Simulation summary

HISS predicts that a sheet of Pt2SSe3 (remark: doubtful) has an electron affinity (EA) of 4.38 eV.

OFR2 gives La2PdAl2 (space group C2/m) (remark: doubtful: it includes the strain energy of another functional's geometry) a formation energy per atom of -0.61 eV atom⁻¹.

r2SCAN gives a neutral P vacancy defect ($\mathrm{Vac_{P}}$) (site 1 of 2) in triclinic Cd$_2$P$_2$O$_7$ (space group P$\bar{1}$) (44-atom cell) a M$_{tot}$ per cell of 1 Bohr magnetons and a highest spin magnetic moment among all atomic sites of 0.335 Bohr magnetons.

HSE06 predicts that a Ti substitutional on In ($\mathrm{Ti_{In}}$) in trigonal InAl$_4$BAs$_6$ (space group P3m1) (1 in 4) (remark: doubtful) has a calculated largest gap near E$_F$ of 0.724 eV.

PBEsol gives the (110) surface of SrZrPd2 (space group P4/mmm) (7.2 Å film) (remark: doubtful) a density of states N(E) averaged over approximately E$_F$ ± 0.2 eV of 0.664 states/eV per atom.

PBEsol gives a neutral Ti antisite on the Sn site ($\mathrm{Ti_{Sn}}$) in cubic Ti$_6$PdSn (space group Pm$\bar{3}$) (32-atom cell, from the pure elements) an E$_{form}$ of 1.74 eV.

HSE06 predicts that the (100) surface of MgZnO2 (space group P-4m2) (11.3 Å film) has a specific surface energy of 1.21 J/m^2.

HSE06 gives Sc6InGa (space group P4/mmm) a density of states N(E) averaged over approximately E$_F$ ± 0.4 eV of 1.160 states/eV per atom.

PET-OMAD-S (machine-learned potential) predicts that hexagonal TiRhGe (space group P6$_3$/mmc) has a B$_0$ of 177 GPa.

PET-MAD-S 1.6 (machine-learned potential) predicts that monoclinic TaNb$_3$As$_2$P$_2$ (space group Cm) has a B$_0$ of 164 GPa.

PBEsol gives a film with its surfaces parallel to the (100) planes of K$_2$NaNbSe$_4$ (about 12 Å thick (on the ordered crystal's own axes), with S for the outermost Se) an electron affinity (EA) of 3.79 eV.

r²SCAN+D3(BJ) gives a Se substitutional on I ($\mathrm{Se_{I}}$) in monoclinic InTeI (space group C2/m) (1 in 12) a lattice parameter along the a axis of 15.79 Å, a unit-cell edge length b of 4.382 Å, a c-axis length of 7.523 Å, an average distance from the impurity site to its closest neighbour of 2.525 Å and a relative change in mean atomic volume of -0.828 %.